DFT results

[HSE06] O vacancy with added H near the interface of orthorhombic Hf0.5Zr0.5O2(100) on amorphous SiO2, within orthorhombic-phase Hf0.5Zr0.5O2 at a distance of 0.3 Å from interface 2 (remark: one site in one model; the passivant doesn't stay bonded at the defect; a nearby site is lower; a lower state of another sort isn't counted; includes a wider rearrangement of the stack; its depth differs with its charge; this method missed its lab check): Fermi energy, from the orthorhombic Hf0.5Zr0.5O2 VBM, at which charge states +3 and +1 are equally stable = 2.84 eV
[TASK] an O vacancy near the interface of orthorhombic Hf0.5Zr0.5O2(100) on amorphous Al2O3, 5.1 Å into the amorphous Al2O3 from interface 1, at a site bonded to 3 Al (remark: one site in one model; a nearby site is lower; a lower state of another sort isn't counted; a lower structure may be missing; the same calculation in HSE06 missed its lab check): Fermi energy, from the orthorhombic Hf0.5Zr0.5O2 VBM, at which charge states +2 and 0 are equally stable = 4.12 eV